Simulation summary

pristine Ru(0001) against a methylated amorphous SiO₂ model of SiOCH bearing 2.8 Si-CH₃ and 1.4 OH groups per nm², initial uptake of bis(ethylcyclopentadienyl)ruthenium with no inhibitor, precursor at 10 Pa / transition-state theory on r²SCAN+rVV10 (no better than guessing on published processes) (remark: this method missed its lab check on sticking probabilities; first steps on ideal surfaces, not a film's selectivity; one patch of a glass that a learned potential made; the slab may have a lower form; this approach missed its lab check on selectivity; uptake on Ru(0001) may be too high; uptake on SiOCH may be too high) / log10 of the Ru(0001)/SiOCH uptake rate ratio at 250 °C 18.6 / log10 of the Ru(0001)/SiOCH uptake rate ratio at 350 °C 15.6